1. film of ScSe(100) [Fm-3m] on CaNb2O6(110) [Pbcn]: r2SCAN+rVV10 with HSE06 band edges (remark: this method failed a lab check: a barrier's change between two metals on one substrate) n-type SBH 0.454 eV, p-type SBH 4.83 eV
2. CrBr3(0001) [R-3] on MoTe2(0001) [P63/mmc]: r2SCAN+rVV10 with HSE06 band edges ΔE_v (CrBr3 relative to MoTe2) -2.23 eV, ΔE_c (CrBr3 relative to MoTe2) -0.434 eV
3. P4/mmm MnGa(001) on P-3m1 Sm2O2S(0001), fit 2: r2SCAN+rVV10 (remark: this method failed a lab check: work of separation) work of interfacial separation 1.18 J/m^2
4. Zn0.3125Cd0.125Mg0.5625S0.4375Se0.5625/CdS0.75Se0.125Te0.125 heterojunction, coherently strained to (001)-oriented InP: HSE06 with spin–orbit coupling ΔE_c (CdS0.75Se0.125Te0.125 relative to Zn0.3125Cd0.125Mg0.5625S0.4375Se0.5625) -0.882 eV, ΔE_v (Zn0.3125Cd0.125Mg0.5625S0.4375Se0.5625 relative to CdS0.75Se0.125Te0.125) -0.501 eV, calculated band gap of Zn0.3125Cd0.125Mg0.5625S0.4375Se0.5625 2.92 eV, calculated band gap of CdS0.75Se0.125Te0.125 1.54 eV